[r2SCAN+U+rVV10] Cl6MoW (No. 5): density = 4.22 g/cm³, energy above competing phases = 0 meV/atom
[GGA-PBE] CeNi2Al3 (P6/mmm): formation energy = -0.60 eV per atom
[HSE] CuF5Na4 (No. 166): calculated band gap = 3.94 eV
[r2SCAN+U] Ba2Fe2O5 (No. 11): volume = 18.2 Å³ per atom
[r²SCAN] Rb2Hg2MnS4 (C2/c): volume = 27.1 Å³ per atom
[r²SCAN] Ba2C2O (No. 164): formation energy = -1.04 eV per atom
[HSE] KGaH4 (I41/amd): formation energy = -0.20 eV per atom
[r²SCAN] Cs4O7P2 (No. 5): density = 4.43 g/cm³, energy above competing phases = 11 meV/atom, cohesive energy = 4.66 eV/atom